First-principles data

## α-germanium(II) selenide, substitutional bromine impurity at the selenium site (Br_Se)
DD-RSH-CAM results
distance from the Br atom to its nearest neighbour, Ge (charge +1): 2.63 Å
displacement of the Br atom from the lattice site (charge +1): 0.13 Å
distance from the Br atom to its nearest neighbour, Ge (charge -1): 2.56 Å
displacement of the Br atom from the lattice site (charge -1): 0.15 Å

## AsGeSe (Pnna), substitutional bromine impurity at the selenium site (Br_Se)
DD-RSH-CAM results
distance from the Br atom to its nearest neighbour, Ge (charge +1): 2.45 Å
displacement of the Br atom from the lattice site (charge +1): 0.15 Å
distance from the Br atom to its nearest neighbour, Ge (charge -1): 2.34 Å
displacement of the Br atom from the lattice site (charge -1): 0.13 Å